First-principles data

Calculations on a monovacancy in HfO$_{2}$ (polar phase, CN = 4 site, Δμ(O) = −4.15 eV) with VASP (PBEsol, Makov-Payne) (remark: Fermi level 2 eV below the conduction edge) yield an E$_{form}$ of 1.57 eV.